A neutral Ba vacancy in Ba2Bi2O2Te3 (C2/m) (27-atom cell) was studied in r²SCAN, where its mean outward displacement of first-shell atoms from the defect site equals 0.284 Å and its maximum change in position of a host atom equals 0.323 Å.
An atomically thin sheet of InGaSSe (Cm) (3 layers thick) was studied in rev-vdW-DF2, where its orientationally averaged effective hole mass (harmonic average) equals 2.741 m₀.
A thin film exposing the (11-20) face of Pd2AsTe (approx. thickness 8 Å, Se instead of the outermost Te) was studied in HSE (remark: doubtful), where its D(E) averaged from about 0.2 eV below to about 0.2 eV above E_F equals 0.312 states/eV per atom.
A (010) slab of ZrMoN2 (Pnma) (slab thickness = 7.6 Å) was studied in HSE, where its calculated band gap equals 0.0 eV.